Calculated properties

Within MACE-MPA-0 (machine-learned potential), Co4PdAl5 (space group P4/mmm) is found to have a bulk modulus B of 183 GPa.
Within PBEsol, a (001) film of Al$_2$Cu$_3$Au$_2$ (ca. 13 Å thick, in the ordered crystal's own setting, outermost Al sites occupied by In) is found to have a calculated energy band gap of 0.00 eV.